Q: What does r²SCAN give for a Si dangling bond (backed by three Si) with added H near the interface of HfO2/SiO2 on Si(001) (0.6 Å into the Si from interface 1, the upper (001) face of Si against SiO2) (remark: one site in one model; this method missed its lab check)?
A: The Si–H separation at charge state 0 is 1.492 Å, the ν̃_harm(Si-H), charge state 0 is 2163 cm-1, the anharmonic Si–H stretching frequency, charge state 0 is 2093 cm-1, the harmonic Si-D stretch wavenumber at charge state 0 is 1556 cm-1 and the Si-D stretch frequency including anharmonicity, defect charge 0 is 1520 cm-1.

Task: estimate the r²SCAN result for N on Si's site with added H near the interface of pseudomorphic Si0.5Ge0.5 on Si(001) (3.1 Å into the Si from interface 1) (remark: one site in one model; this method missed its lab check).
Answer: Si–H separation at charge state 0 1.471 Å, ν̃_harm(Si-H), charge state 0 2269 cm-1, anharmonic Si–H stretching frequency, charge state 0 2175 cm-1, harmonic Si-D stretch wavenumber at charge state 0 1633 cm-1 and Si-D stretch frequency including anharmonicity, defect charge 0 1585 cm-1